{"compound": "non-crystalline SiO₂ layer over a non-crystalline InGaZnO₄ underlayer", "system": "added O atom (bonded to 1 O at 1.46 Å and 1 In at 2.21 Å with an angle of 104°; 3.2 Å into the amorphous InGaZnO4 from the interface) at interstitial O (charge 0; 3.2 Å into the amorphous InGaZnO4 from the interface) in a stack", "method": "r2SCAN ΔSCF on HSE06 geometries", "remark": "atoms' shifts narrowly missed their lab check; one small model of the interface; includes a wider rearrangement of the stack", "oxygen 1s binding energy minus its average over the interior of the amorphous InGaZnO₄ lacking the defect [eV]": 1.24}
{"compound": "oxidation of the Ge–Si bond in the SiGe cluster model GeH(SiH₃)(OH)-SiH₃ by ClO⁻ in water", "system": "stepwise oxidation mechanism, 3 additional explicit waters, etchant concentration 1 mol/L", "method": "ωB97M-V/SMD//B3LYP-D4", "remark": "this method missed its lab check", "ΔG of the reactant complex vs. separated reactants (25 °C) [kJ mol⁻¹]": 21.6, "G(TS1) − G(separated reactants) for Si–O formation at 25 °C [kJ mol⁻¹]": 39.9, "Gibbs energy of the uncleaved intermediate referenced to infinitely separated reactants at 25 °C [kJ mol⁻¹]": 32.2, "Gibbs energy of the second transition state relative to the separated reactants (Ge-O forms, Ge-Si breaks and O-Cl breaks, 25 °C) [kJ/mol]": 44.9, "ΔG of the product complex vs. separated reactants (25 °C) [kJ mol⁻¹]": -410.1}